| Compound | Space group | Case | experiment | Functional | Remark | Result |
|---|---|---|---|---|---|---|
| AlLiGe2N4 | Pc | - | - | r²SCAN | - | V/N 10.8 A^3/atom |
| La2NH3 | I-42d | - | - | HSE | - | computed energy gap 2.68 eV |
| LaP | P63/mmc | (10-10)-oriented surface | - | r²SCAN | - | surface energy γ 0.86 J m⁻² |
| Be4CdTe5 | I-4 | H interstitial | - | r2SCAN+rVV10, against HSE06's band edges | - | donor level below the CBM 1.91 eV; acceptor level above the VBM 0.94 eV; distance of the deepest charge transition level from the closer band edge 0.94 eV; E_f(H_i⁺, E_F = E_VBM) 1.28 eV |
| TiCeCaN3 | C2/c | - | - | r²SCAN | - | volumetric mass density 4.87 g/cc; energy relative to competing phases 58 meV per atom; cohesive energy per atom 5.79 eV per atom |
| TlHf20C16Sb8 | P-3m1 | - | - | r2SCAN+rVV10 | - | computed energy gap 0.00 eV |
| orthorhombic NdBO3 | - | (010)-oriented surface, against: SiC | - | r²SCAN | about 1.6 eV more on a face of like energy; 4f levels left out | electron injection barrier from cubic SiC (non-hybrid DFT) 2.43 eV |
| SF8 | R-3 | (3-1-21)-oriented surface | - | r2SCAN+rVV10 | - | surface energy γ 0.09 J m⁻² |
| InTi2C | R-3m | - | InTi2C (P63/mmc): density = 6.2 g/cm³ (theoretical density from lattice parameters) | r²SCAN | - | volumetric mass density 6.14 g/cc; energy relative to competing phases 28 meV per atom; cohesive energy per atom 5.60 eV per atom; N(E_F) 0.32 per eV per atom |
| AgTeO3 | P21/c | - | - | r²SCAN | - | formation enthalpy -0.80 eV per atom |
| BeB12H12 | P42/m | - | - | r²SCAN | - | total magnetic moment per atom 0.00 μB per atom |
| Sn2K2O3 | P42/nnm | - | Sn2K2O3 (rhombohedral, R-3m): density = 3.98 g/cm³ | r2SCAN+rVV10 | - | volumetric mass density 4.17 g/cc; energy relative to competing phases 6 meV per atom; cohesive energy per atom 4.10 eV per atom |
| Y11GeW12O48 | P1 | - | - | r2SCAN+U | the magnetic order is undecided | total magnetic moment per atom 0.01 μB per atom |
| Sr3Ga3Ge2TaO14 | P321 | H interstitial | - | derived from the study of a defect (r2SCAN, against HSE06's band edges), and from the study of self-trapping (r2SCAN, with the carrier's self-interaction removed) | - | energy cost of replacing a hole with a proton -1.25 eV |
| NiCo2Ge3 | Pnma | - | - | r²SCAN | - | formation enthalpy -0.14 eV per atom |
| La2CuTe | R-3m | - | - | r²SCAN | the magnetic order is undecided | maximum on-site magnetic moment 0.16 μ_B; magnetisation μ_0M 0.00 T; magnitude of the spin polarization at the Fermi level 0.00 %; FM stabilisation energy against the most favourable competing order -1 meV per magnetic atom |